Task: estimate the PBE+U result for AsFe3O7 in #160 (↑↓↑↓ spin stacking of (0001) planes).
Answer: highest spin magnetic moment among all atomic sites 4.082 Bohr magnetons

Q: What does MACE-MPA-0 (machine-learned potential) give for HfIrSi4Ti2 in #6?
A: The G_Hill is 55.17 GPa, the modulus of elasticity (Hill average) is 145.6 GPa, the Poisson's ratio (Voigt–Reuss–Hill average) is 0.320, the v_L (polycrystal) is 5.089 km s⁻¹, the transverse sound velocity v_t of the polycrystalline aggregate is 2.621 km s⁻¹ and the θ_D from elastic constants is 354.6 K.